{"formula": "CaPb4Se5", "sg": "I4/m", "case": "temperature: 600, bands: hse06, carriers: holes, doping: 19", "xc": "strained cells' levels (r2SCAN, without spin-orbit coupling)", "holes' deformation potential [eV]": 2.1}
{"formula": "yttrium carbide Y4C3", "sg": "I-43d", "case": "temperature: 600, bands: hse06, carriers: holes, doping: 19", "xc": "strained cells' levels (r2SCAN, without spin-orbit coupling)", "holes' deformation potential [eV]": 1.0}
{"formula": "Ge4Te3S", "sg": "R-3m", "case": "temperature: 600, bands: hse06, carriers: holes, doping: 19", "xc": "strained cells' levels (r2SCAN, without spin-orbit coupling)", "holes' deformation potential [eV]": 2.9}
{"formula": "CdAs2", "sg": "P41212", "case": "temperature: 300, bands: hse06, carriers: holes, doping: 19", "xc": "strained cells' levels (r2SCAN, without spin-orbit coupling)", "holes' deformation potential [eV]": 0.9}
{"formula": "CaAl2Si2-type Mg2BaAs2", "case": "temperature: 300, bands: hse06, carriers: holes, doping: 19", "xc": "strained cells' levels (r2SCAN, without spin-orbit coupling)", "holes' deformation potential [eV]": 2.7}
{"formula": "intermetallic LiHfPdIn", "sg": "F-43m", "case": "temperature: 600, bands: hse06, carriers: holes, doping: 19", "xc": "strained cells' levels (r2SCAN, without spin-orbit coupling)", "holes' deformation potential [eV]": 1.2}
{"formula": "Pb4AsP3", "sg": "R-3", "xc": "strained cells' levels (r2SCAN, without spin-orbit coupling)", "holes' deformation potential [eV]": 1.4}
{"formula": "Sn2Ca6NH", "sg": "Fm-3m", "case": "temperature: 600, bands: hse06, carriers: holes, doping: 19", "xc": "strained cells' levels (r2SCAN, without spin-orbit coupling)", "holes' deformation potential [eV]": 4.4}
{"formula": "GaInAg2Te3Se", "sg": "P1", "case": "temperature: 900, bands: hse06, carriers: holes, doping: 19", "xc": "strained cells' levels (r2SCAN, without spin-orbit coupling)", "holes' deformation potential [eV]": 2.6}
{"formula": "BiIrTe", "sg": "P213", "case": "temperature: 600, bands: hse06, carriers: holes, doping: 19", "xc": "strained cells' levels (r2SCAN, without spin-orbit coupling)", "holes' deformation potential [eV]": 1.6}
{"formula": "In6Rb2As4Se", "sg": "Fmm2", "case": "temperature: 600, bands: hse06, carriers: holes, doping: 19", "xc": "strained cells' levels (r2SCAN, without spin-orbit coupling)", "holes' deformation potential [eV]": 0.7}